Simulation summary

[HSE06+D3] Pb2Bi2Te4Se (space group P-3m1): E_form = -0.37 eV atom⁻¹
[r2SCAN+rVV10] K4Na2TeO6 (space group P21/c): E_form = -1.65 eV atom⁻¹
[rev-vdW-DF2] Th2GeBr2 (space group R-3m): E_form = -1.27 eV atom⁻¹
[r2SCAN+rVV10] Cu2AlBS4 (space group I-4): E_form = -0.71 eV atom⁻¹
[DFT (r2SCAN)] magnesium rhodium hydride MgRh3H (space group Pm-3m): E_form = -0.24 eV atom⁻¹
[DFT (r2SCAN)] Pd-Al compound PdAl (space group P213): E_form = -0.93 eV atom⁻¹ [lab value: PdAl (phase not stated): formation enthalpy -185 kJ/mol]
[hybrid DFT (HSE06)] Ga2Si2O7 (space group C2/m): E_form = -2.42 eV atom⁻¹
[r2SCAN+D4] silicon monoselenide (SiSe) (space group Cmc21): E_form = -0.34 eV atom⁻¹
[DFT (r2SCAN)] M'-type lutetium tantalate: E_form = -3.52 eV atom⁻¹
[r2SCAN+rVV10] thorium thallium hydride Th2TlH4 (space group I4/mcm): E_form = -0.54 eV atom⁻¹
[DFT (r2SCAN)] sodium copper germanide NaCuGe (space group I4/mmm): E_form = -0.13 eV atom⁻¹
[HSE06+D3] Ag2GeTe2S (space group Cmc21): E_form = -0.09 eV atom⁻¹
[r2SCAN+U] LiVSi2O6 (space group C2/c): E_form = -2.90 eV atom⁻¹
[DFT (r2SCAN)] YB2C2 (space group P4/mbm): E_form = -0.54 eV atom⁻¹
[DFT (r2SCAN)] Ca-Al compound CaAl4 (space group I4/mmm): E_form = -0.22 eV atom⁻¹
[DFT (r2SCAN)] Sc-Zr-Ag compound Sc2ZrAg (space group Fm-3m): E_form = 0.05 eV atom⁻¹
[DFT (r2SCAN)] SrRhP (space group P213): E_form = -1.16 eV atom⁻¹
[DFT (r2SCAN)] wurtzstannite copper cadmium germanium sulfide: E_form = -0.52 eV atom⁻¹
[DFT (r2SCAN)] scandium molybdenum carbide Sc5Mo2C7 (space group Imm2): E_form = -0.47 eV atom⁻¹
[r2SCAN+rVV10] calcium bismuth oxide Ca3BiO (space group Pm-3m): E_form = -1.74 eV atom⁻¹
[DFT (r2SCAN)] Rb2Cd17 (space group R-3m): E_form = -0.05 eV atom⁻¹
[DFT (r2SCAN)] 4H-cadmium telluride: E_form = -0.57 eV atom⁻¹ [lab value: CdTe (F-43m): formation enthalpy -24.3 kcal/mol (298 K)]
[HSEsol] copper mercury manganese oxide CuHgMn2O6 (space group C2/m): E_form = -1.25 eV atom⁻¹
[DFT (r2SCAN)] titanium germanide Ti3Ge (space group Cmcm): E_form = -0.46 eV atom⁻¹